Calculated properties

Q: What does DFT-PBEsol give for Pt₃Pd₃Co (space group R3m)?
A: The net moment is 0.43 μB/atom.